{"formula": "α-Al2O3", "sg": "R-3c", "case": "Ge–vacancy complex (Ge_Al–V_O), charge -2, spin 1/2, about C1 symmetry", "xc": "r2SCAN on HSE06 geometries", "net spin on all the Al atoms [electrons]": 0.17, "net spin on all the Ge atoms [electrons]": 0.51, "net spin on all the O atoms [electrons]": 0.33}